| Crystal | Space group | Case | Functional | Remark | Result |
|---|---|---|---|---|---|
| CsCl-type AgSc | - | Fuchs–Sondheimer p = 0, no grain-boundary scattering, averaged over orientations | r2SCAN+SOC + a Boltzmann size-effect model | not checked against measurements; its bulk resistivity comes from a calculation that missed its lab check | square-wire resistivity at 295 K (5 nm wide) 40.3 μΩ cm; square-wire resistivity at 295 K (10 nm wide) 29.6 μΩ cm; square-wire resistivity at 295 K (20 nm wide) 24.6 μΩ cm; square-wire resistivity at 295 K (50 nm wide) 21.8 μΩ cm |
| Al5W | P6_322 | (0001) surface orientation, in-plane transport direction orthogonal to [11-20], no grain boundaries, purely diffuse surface scattering | r2SCAN + a Boltzmann size-effect model | not checked against measurements; its bulk resistivity comes from a calculation that missed its lab check | square-wire resistivity at 295 K (5 nm wide) 58.4 μΩ cm; square-wire resistivity at 295 K (10 nm wide) 33.9 μΩ cm; square-wire resistivity at 295 K (20 nm wide) 21.5 μΩ cm |
| B4Ti3 | Immm | Fuchs–Sondheimer p = 0, no grain-boundary scattering, averaged over orientations | r2SCAN + a Boltzmann size-effect model | not checked against measurements; its bulk resistivity comes from a calculation that missed its lab check | square-wire resistivity at 295 K (5 nm wide) 49.2 μΩ cm; square-wire resistivity at 295 K (10 nm wide) 31.8 μΩ cm; square-wire resistivity at 295 K (20 nm wide) 23.0 μΩ cm; square-wire resistivity at 295 K (50 nm wide) 17.8 μΩ cm |
| AuGaLi2 | F-43m | (111) surface orientation, [10-1] transport direction, no grain boundaries, purely diffuse surface scattering | r2SCAN + a Boltzmann size-effect model | not checked against measurements; its bulk resistivity comes from a calculation that missed its lab check | square-wire resistivity at 295 K (5 nm wide) 26.6 μΩ cm; square-wire resistivity at 295 K (10 nm wide) 17.3 μΩ cm; square-wire resistivity at 295 K (20 nm wide) 12.7 μΩ cm |
| D022 Al3Nb | - | single-crystalline D0_22 phase, (110) top surface, in-plane current with I ⟂ [1-11], specularity parameter p = 0 at all surfaces | r2SCAN + a Boltzmann size-effect model | not checked against measurements; its bulk resistivity comes from a calculation that missed its lab check | square-wire resistivity at 295 K (5 nm wide) 224 μΩ cm; square-wire resistivity at 295 K (10 nm wide) 126 μΩ cm; square-wire resistivity at 295 K (20 nm wide) 75.5 μΩ cm |
| θ-CuGa2 | - | (111) surface orientation, [1-10] transport direction, no grain boundaries, purely diffuse surface scattering | r2SCAN + a Boltzmann size-effect model | not checked against measurements; its bulk resistivity comes from a calculation that missed its lab check | square-wire resistivity at 295 K (5 nm wide) 25.9 μΩ cm; square-wire resistivity at 295 K (10 nm wide) 15.9 μΩ cm; square-wire resistivity at 295 K (20 nm wide) 10.9 μΩ cm |
| B2V3 | P4/mbm | (111) surface orientation, in-plane transport direction orthogonal to [10-1], no grain boundaries, purely diffuse surface scattering | r2SCAN + a Boltzmann size-effect model | not checked against measurements; its bulk resistivity comes from a calculation that missed its lab check | square-wire resistivity at 295 K (5 nm wide) 47.1 μΩ cm; square-wire resistivity at 295 K (10 nm wide) 28.9 μΩ cm; square-wire resistivity at 295 K (20 nm wide) 19.7 μΩ cm |
| Ge2LuNi2 | I4/mmm | (110) surface orientation, [1-11] transport direction, no grain boundaries, purely diffuse surface scattering | r2SCAN + a Boltzmann size-effect model | not checked against measurements; its bulk resistivity comes from a calculation that missed its lab check | square-wire resistivity at 295 K (5 nm wide) 37.3 μΩ cm; square-wire resistivity at 295 K (10 nm wide) 28.0 μΩ cm; square-wire resistivity at 295 K (20 nm wide) 23.5 μΩ cm |